Computed values

At the GGA-PBEsol level, a triangular 10-atom Rh island on the (111) surface of Rh (Fm-3m) (unreconstructed, one layer high on the crystal's own sites, 6×6 cell, bounded by B steps (triangular microfacets)) shows a lowering of its energy by relaxation of 0.67 eV, a mean bond length within the island of 2.587 Å and a mean height above the clean terrace of 2.09 Å.